We ran RPBE ΔSCF on r²SCAN+rVV10 geometries on a Pt atom (in C8H13Pt; bonded to 4 C, and to 4 W of the surface) of reacted Pt(MeCp)Me3 (split into C8H13Pt (on W) and CH3 (on W)) on clean W(110) (coverage 0.88 per nm²) (remark: not checked against measurements; other products may be lower; less sure for a transition metal in a compound) and found that its core-level Pt 4f7/2 binding-energy shift (relative to Pt bonded to 8 C in gaseous Pt(MeCp)Me3, after adding the adsorbate-free surface's work function) is -1.59 eV.
We ran PBEsol ΔSCF on r²SCAN+rVV10 geometries on a Pt atom (in C9H15Pt; bonded to 8 C) of the adsorbed product of the step Pt(MeCp)Me3 → C9H15Pt* + H* (Pt(MeCp)Me3 dissociates at a C-H bond of the ring's methyl) on 0.25 ML O(hcp)/Ru(0001)-(2×2) (coverage 0.99 per nm²) (remark: not checked against measurements; the product may have lower forms; less sure for a transition metal in a compound) and found that its core-level Pt 4f7/2 binding-energy shift (relative to Pt bonded to 8 C in gaseous Pt(MeCp)Me3, after adding the adsorbate-free surface's work function) is -0.34 eV.
When a Pt atom (in C8H13Pt; bonded to 4 C, and to 3 Ir of the surface) of the adsorbed product of the step Pt(MeCp)Me3 → Pt(MeCp)Me2* + Me* on clean Ir(111) (coverage 0.98 per nm²) is calculated with PBEsol ΔSCF on r²SCAN+rVV10 geometries (remark: not checked against measurements; the product may have lower forms; less sure for a transition metal in a compound), the core-level Pt 4f7/2 binding-energy shift (relative to Pt bonded to 8 C in gaseous Pt(MeCp)Me3, after adding the adsorbate-free surface's work function) is -1.15 eV.